Calculated properties

Compound & Space group & System & Functional & Result \\
\hline
L12 PtNi3(111) & Pm-3m & film 8.3 angstroms in thickness & MACE-MPA-0 (machine-learned potential) & surface energy per unit area 1.86 J m⁻² \\
HfNb2CN2 & Imm2 & (010) surface, 6.6 Å film & PBEsol & mean nearest-neighbour (NN) spacing 2.134 Å; slab thickness between the outermost nuclei 4.632 Å; shortest interatomic contact 2.027 Å \\